* the gas-phase dissociative ionization e⁻ + C3H6 → allyl⁺ + H + 2 e⁻, parent molecule: propene, allyl: allyl radical: r²SCAN-D4//ωB97X-D3(BJ) thermodynamic threshold (T = 0 K) 11.73 eV
* H-containing amorphous SiBCN (8 at.% H, simulated as Si28B24N54C8H10), reaction B-C + HF → B-F + H-C of one molecule with one B-C bond, one representative bond, d(B–C) = 1.78 Å, attacked B bound to 3 N + 1 C, leaving C to 3 B + 1 Si, angles to the bond at C = 81°, 94°, 122°: PBE0-D3(BJ) on r²SCAN+rVV10 geometries (remark: the glass is a bond-switching model; this glass's gap and easiest reactions may be those of defects; the molecule splits at another bond first) computed E_g(Γ) of the product cell 3.85 eV
* the gas-phase dissociative ionization e⁻ + PFBr → PBr + F⁺ + 2 e⁻: PBE0-D3(BJ)//ωB97X-D3(BJ) (remark: not checked against measurements) thermodynamic threshold (T = 0 K) 22.13 eV
* clean W(110) surface, reaction [C4H7O]* + Hf(OtBu)4 → OtBu* + [C4H7O]Hf(OtBu)3* (Hf(OtBu)4 = tetrakis(tert-butoxo)hafnium) at a full inhibitor layer of butanal (bound by butanal → C4H7O* + ½ H2; 4.0 per nm²), less one molecule per cell,, supercell area of 1.48 nm²: optB88-vdW//r²SCAN+rVV10 (remark: not checked against measurements; from a constrained structure, not a true saddle) TS energy relative to separated reactants 1.78 eV, E_TS − E_IS, with the adsorbed state as initial state (IS) 3.23 eV
* a-SiO2 (4.1 OH/nm²), reaction [C4H10O2Si]H* + Ru(EtCp)2 → [C4H10O2Si]Ru(EtCp)* + EtCpH (Ru(EtCp)2 = bis(ethylcyclopentadienyl)ruthenium) at a full inhibitor layer of butyltrihydroxysilane (bound by Si(nBu)(OH)3 + H* → SiC4H11O2* + H2O; 2.8 per nm²), less one molecule per cell,, at a gas pressure of 10 Pa, in a 1.45 nm² simulation cell: transition-state theory on r²SCAN+rVV10 (remark: not checked against measurements; an unconfirmed saddle; one patch of a glass that a learned potential made; the slab has a lower form; with estimated vibrations) log10(A / s⁻¹) for the reaction from the adsorbed state at 250 °C 11.1, log10 of the first-order rate constant for reaction of the adsorbed species, in s⁻¹, at 250 °C -8.9
* amorphous InGaZnO4 (cooled at 270 K/ps), Ga atom (bonded to 4 O; 2.54 Å from the defect) at interstitial H (charge -1; as H on metal; nearest metals Ga at 1.7 Å, In at 2.3 Å, Ga at 2.5 Å, Ga at 2.6 Å and Zn at 3.1 Å): r²SCAN (remark: such values missed their lab check; a learned potential made the glass; usually not the lowest form at this charge) ⁷¹Ga quadrupolar coupling constant C_Q -11.7 MHz, asymmetry η_Q of the quadrupole coupling tensor 0.57
* Ru (P6_3/mmc), aluminum atoms randomly occupying ruthenium lattice sites, concentration of 3.1 per 100 host sites: r²SCAN on PBEsol geometries density of states at the Fermi level 0.78 states/(eV atom)
* (21-32) twin boundary in WC-type WC: r²SCAN (remark: not checked against measurements) excess energy of the grain boundary per unit area 3.679 J m⁻², interfacial excess volume per unit area 0.23 Å